formula, space group, case, functional, "mean width of the phonons, as a share of their frequency, at 300 K by the Boltzmann equation in r2SCAN, with one element's mass changed [%]", "share of the lattice thermal conductivity that is tunnelling between modes at 300 K by the Boltzmann equation in r2SCAN, with one element's mass changed [%]", "share of the heat-carrying phonons' scattering that is by four-phonon collisions at 300 K by the Boltzmann equation in r2SCAN, with one element's mass changed [%]", "free path beyond which half of the heat is carried at 300 K by the Boltzmann equation in r2SCAN, with one element's mass changed [nm]"
Sc₂SiTe, "I4₁/amd, no. 141", "temperature: 300, mass of: Te, mass: 45.0", "Boltzmann equation in r²SCAN, with Te's mass set to 45", 1.10, 2.00, 13.0, 25.5